Cs₃K₃MnCl₈ in No. 166 | r2SCAN+U+rVV10 | V/N 35.6 Å³/atom